DFT results

[r²SCAN on HSE06 geometries] baddeleyite-type hafnium dioxide, Mg_Hf–Nb_Hf complex, charge 0, spin 1/2, about C1 symmetry, nucleus: O with 3 Hf at 2.03 to 2.16 Å, 2.88 Å from the atom with the most spin (remark: this charge is never the stable one; in a test radical the isotropic part was over 25% off the all-electron value): isotropic ¹⁷O HFCC = -6.40 MHz, ¹⁷O dipolar hyperfine coupling T (A∥ = a_iso + 2T) = -6.50 MHz
[PBEsol on HSE06 geometries] ordered Hf0.5Zr0.5O2 in Pc, monoclinic, N_O–Y_Zr complex, polar orthorhombic phase, Hf and Zr in alternate (001) planes, charge +3, spin 1/2, on the O site with 1 Hf and 2 Zr at a mean 2.11 Å, about C1 symmetry, nucleus: O with 1 N at 1.33 Å, 2 Hf at 2.24 to 2.25 Å and 1 Zr at 2.69 Å, 1.33 Å from the atom with the most spin: isotropic ¹⁷O HFCC = -10.4 MHz, ¹⁷O dipolar hyperfine coupling T (A∥ = a_iso + 2T) = -36.6 MHz, ¹⁷O quadrupolar coupling constant CQ = -10.8 MHz, site spin magnetisation (Voronoi-cell integration) = 0.210 electrons
[HSE06 hybrid DFT] β-Ga2O3 in C2/m, Li on Ga's site next to Si on Ga's site, charge +1, spin 1, on the Ga site with 4 O at a mean 1.84 Å and the Ga site with 4 O at a mean 1.84 Å, about C1 symmetry, nucleus: O with 1 Li at 1.97 Å and 2 Ga at 2.00 to 2.03 Å, with the most spin: isotropic ¹⁷O HFCC = -24.6 MHz, ¹⁷O dipolar hyperfine coupling T (A∥ = a_iso + 2T) = -67.4 MHz, ¹⁷O quadrupolar coupling constant CQ = -14.8 MHz, quadrupolar asymmetry parameter ηQ = 0.21, site spin magnetisation (Voronoi-cell integration) = 0.929 electrons, PAW-sphere s spin population of the atom = 0.013 electrons
[PBEsol on HSE06 geometries] Si2N2O in Cmc21, B on Si's site next to N on O's site, charge 0, spin 1, about C1 symmetry, nucleus: O with 2 Si at 1.62 to 1.63 Å, 4.86 Å from the atom with the most spin: isotropic ¹⁷O HFCC = -2.91 MHz, ¹⁷O dipolar hyperfine coupling T (A∥ = a_iso + 2T) = -0.63 MHz, ¹⁷O quadrupolar coupling constant CQ = -5.09 MHz, site spin magnetisation (Voronoi-cell integration) = 0.008 electrons
[PBEsol on HSE06 geometries] sapphire (aluminium oxide), Hf_Al–La_Al complex, charge 0, spin 1/2, about C3 symmetry, nucleus: O with 4 Al at 1.85 to 1.99 Å, 3.49 Å from the atom with the most spin, mean of 3 alike: isotropic ¹⁷O HFCC = -2.57 MHz, ¹⁷O dipolar hyperfine coupling T (A∥ = a_iso + 2T) = -0.32 MHz, ¹⁷O quadrupolar coupling constant CQ = 2.12 MHz, site spin magnetisation (Voronoi-cell integration) = 0.006 electrons
[PBEsol on HSE06 geometries] MgO in Fm-3m, Al on Mg's site next to Ti on Mg's site, charge 0, spin 3/2, about C2v symmetry, nucleus: O with 5 Mg at 2.00 to 2.10 Å and 1 Ti at 2.23 Å, 2.23 Å from the atom with the most spin, mean of 2 alike, the higher in isotropic coupling's size of 2 such (remark: not a gapped ground state in this method): isotropic ¹⁷O HFCC = -6.88 MHz, ¹⁷O dipolar hyperfine coupling T (A∥ = a_iso + 2T) = 1.19 MHz, ¹⁷O quadrupolar coupling constant CQ = 0.08 MHz, site spin magnetisation (Voronoi-cell integration) = 0.063 electrons
[HSE06 hybrid DFT] zircon-type ZrSiO4, P_Si–V_O complex, charge 0, spin 1/2, about Cs symmetry, nucleus: O with 1 P at 1.63 Å and 2 Zr at 2.16 to 2.25 Å, 4.31 Å from the atom with the most spin, mean of 2 alike: isotropic ¹⁷O HFCC = -28.5 MHz, ¹⁷O dipolar hyperfine coupling T (A∥ = a_iso + 2T) = -3.42 MHz, ¹⁷O quadrupolar coupling constant CQ = -4.76 MHz, quadrupolar asymmetry parameter ηQ = 0.60, site spin magnetisation (Voronoi-cell integration) = 0.022 electrons, PAW-sphere s spin population of the atom = 0.003 electrons
[PBEsol on HSE06 geometries] tetragonal rutile stannic oxide, point defect Mn_Sn, charge +1, spin 2, about C2v symmetry, nucleus: O with 1 Mn at 1.92 Å and 2 Sn at 2.09 to 2.11 Å, 1.92 Å from the atom with the most spin, mean of 4 alike: isotropic ¹⁷O HFCC = -0.79 MHz, ¹⁷O dipolar hyperfine coupling T (A∥ = a_iso + 2T) = -4.42 MHz, ¹⁷O quadrupolar coupling constant CQ = 5.53 MHz, site spin magnetisation (Voronoi-cell integration) = 0.090 electrons
[DD-PBE0 on HSE06 geometries] IGZO (InGaZnO4) in P2/m, monoclinic, point defect W_In, Ga and Zn ordered in rows, charge +2, spin 1/2, on the In site with 6 O at a mean 2.19 Å, about Ci symmetry, nucleus: O with 1 Ga at 1.97 Å and 3 In at 2.17 to 2.27 Å, 3.95 Å from the atom with the most spin, mean of 2 alike (remark: sensitive to the k-mesh): isotropic ¹⁷O HFCC = -6.40 MHz, ¹⁷O dipolar hyperfine coupling T (A∥ = a_iso + 2T) = -1.12 MHz, ¹⁷O quadrupolar coupling constant CQ = -1.64 MHz, site spin magnetisation (Voronoi-cell integration) = 0.006 electrons
[DD-PBE0 on HSE06 geometries] HfSiO4 in I41/amd, Bi on Hf's site, charge 0, spin 1/2, about D2d symmetry, nucleus: O with 1 Si at 1.63 Å, 1 Hf at 2.20 Å and 1 Bi at 2.21 Å, 2.21 Å from the atom with the most spin, mean of 4 alike: isotropic ¹⁷O HFCC = -65.8 MHz, ¹⁷O dipolar hyperfine coupling T (A∥ = a_iso + 2T) = -16.8 MHz, ¹⁷O quadrupolar coupling constant CQ = 4.05 MHz, site spin magnetisation (Voronoi-cell integration) = 0.099 electrons
[DD-PBE0 on HSE06 geometries] wurtzite ZnO in P63mc, Pd on Zn's site, charge -1, spin 1/2, about Cs symmetry, nucleus: O with 3 Zn at 1.93 Å and 1 Pd at 2.31 Å, 2.31 Å from the atom with the most spin: isotropic ¹⁷O HFCC = -49.7 MHz, ¹⁷O dipolar hyperfine coupling T (A∥ = a_iso + 2T) = -11.5 MHz, ¹⁷O quadrupolar coupling constant CQ = 1.47 MHz, site spin magnetisation (Voronoi-cell integration) = 0.067 electrons
[DD-PBE0 on HSE06 geometries] m-zirconium oxide, Ti_Zr–O_i complex, charge +1, spin 1/2, about C1 symmetry, nucleus: O with 1 O at 1.35 Å and 3 Zr at 2.20 to 2.78 Å, part of the defect and with the most spin: isotropic ¹⁷O HFCC = -41.0 MHz, ¹⁷O dipolar hyperfine coupling T (A∥ = a_iso + 2T) = -98.9 MHz, site spin magnetisation (Voronoi-cell integration) = 0.535 electrons